Computed values

DFT (LDA) predicts that Cs4Li3F7 (space group P321) has a magnetization M of 0.00 Bohr magnetons per atom.